First-principles data

LDA predicts that ZnGa$_3$ (space group P-6m2, #187) (on the lattice of ZnAl3) has a DOS within ~0.2 eV of E$_F$ of 0.331 states/eV per atom and an average electron speed at the Fermi level of 12.49 10⁵ m/s. r2SCAN+SOC gives Zr2TiSe3Te3 (space group P3m1) a DOS within ~0.2 eV of E$_F$ of 0.275 states/eV per atom. r2SCAN predicts that SnB$_2$ZrS$_3$O$_3$ (space group P1, #1) has a hole eff. mass (directional harmonic avg.) of 1.427 m₀. r2SCAN predicts that GaAlB$_2$P$_4$ (space group Amm2, #38) (-1% biaxial strain in the (001) plane) has a V/N of 15.6 Å^3/atom. PET-OMAD-S (machine-learned potential) gives YAgIn$_5$ (space group P4/mmm, #123) a V/N of 23.8 Å^3/atom. r2SCAN predicts that MnCo4Ga3 (space group R-3m) (-2.4% biaxial strain in the (0001) plane) has a V/N of 11.3 Å^3/atom. DD-RSH-CAM gives zinc(II) oxide (ZnO) (space group I4/m, #87) a calculated band gap E$_g$ of 4.27 eV. Experimentally, ZnO (hexagonal, P63mc) has a band gap of 3.35 eV. r2SCAN gives Al$_7$PAs$_6$ (space group R3m, #160) a lowest zone-center optical phonon frequency (negative if imaginary) of 43.85 cm-1, an average κ$_L$ at 300 K of 62.40 W/m-K, a κ$_L$ perpendicular to c at 300 K of 69.32 W/m-K, a lattice thermal conductivity in the c direction at 300 K of 48.58 W/m-K and a directionally averaged lattice thermal conductivity at 300 K without isotope scattering of 62.40 W/m-K.